TaMoSe2Te2 (P-6m2), P substituting for Se, 12.5% P
functional: rev-vdW-DF2
lattice constant a: 3.459 Å
lattice constant c: 13.41 Å
mean distance from the doped site to its 3 nearest neighbours: 2.458 Å
change in volume per atom: -1.351 %